Crystal	Space group	System	Method	Result
tetragonal CuCoW	No. 107	fixed WRuCu cell	DFT (r2SCAN)	589 nm reflectivity 59.11 %; n at 589 nm 4.360; n at 193 nm 1.251; extinction coefficient at 193 nm 2.309
tetragonal PdFeSc4	No. 123	-	BEEF-vdW	589 nm reflectivity 48.18 %; n at 589 nm 2.592; extinction coefficient at 589 nm 2.666; n at 193 nm 0.662; extinction coefficient at 193 nm 1.841